RPBE//rev-vdW-DF2 gives the reaction CH3C(CH2)C(CH3)CHO* → CH3C(CH)C(CH3)CHO* + H* on Ru(10-15) an intrinsic activation energy of the surface step, from the adsorbed reactant of 0.95 eV.